Simulation summary

InCuSb in F-43m
functional: r²SCAN
remark: doubtful
mean Fermi velocity: 10.31 10⁵ m/s

CaAu2 in P6/mmm
functional: OFR2
remark: doubtful
mean Fermi velocity: 8.880 10⁵ m/s